{"compound": "a Ga dangling bond (backed by three N) with added Cl near the interface of SiO2 on the polar faces of Al0.25Ga0.75N", "system": "0.6 Å into the Al0.25Ga0.75N from interface 1, the metal face, (0001), of Al0.25Ga0.75N against SiO2", "method": "HSE06 hybrid DFT", "remark": "one site in one model; one charge is only metastable; a lower structure may be missing; the passivant also bonds to other atoms; the passivant doesn't stay bonded at the defect; the defect moves or rebonds away from this site; a nearby site is lower; a lower state of another sort isn't counted; this method missed its lab check", "trap energy E_T − E_V for the 0/-1 transition, with respect to the Al0.25Ga0.75N valence band [eV]": 4.26, "trap energy E_T − E_V for the 0/-2 transition, with respect to the Al0.25Ga0.75N valence band [eV]": 4.08}